First-principles data

- pristine Cu(110) after an uptake of 5.6 Cl atoms nm⁻², recoil ejection of Cl from the surface, single trajectory, topmost Cl bonded to 2 Cu atoms of the slab and given 4.052 eV of kinetic energy along the outward normal, 0.72 nm² supercell, T = 0 K: r2SCAN molecular dynamics largest force drawing Cl back toward the surface 2.27 eV/Å, Cl rise at F_max 0.67 Å, exit angle relative to the surface normal as the chlorine breaks free 0 degrees, lateral KE of the ejected Cl as it comes clear 0.00 eV, kinetic energy in the slab upon escape of the chlorine atom 0.10 eV, largest substrate-atom displacement u_max at the instant the emitted Cl gets clear 0.18 Å
- one-layer MoS2 bearing 2.9 added Cl atoms per nm², recoil ejection of Cl from the surface, single trajectory, Cl bonded to 2 Mo atoms of the slab and 4.29 Å lower than the highest atom, given 4.789 eV of kinetic energy along the outward normal, 1.40 nm² supercell, T = 0 K: r2SCAN molecular dynamics largest force drawing Cl back toward the surface 2.38 eV/Å, Cl rise at F_max 0.95 Å, exit angle relative to the surface normal as the chlorine breaks free 21 degrees, lateral KE of the ejected Cl as it comes clear 0.04 eV, kinetic energy in the slab upon escape of the chlorine atom 0.49 eV, largest substrate-atom displacement u_max at the instant the emitted Cl gets clear 1.21 Å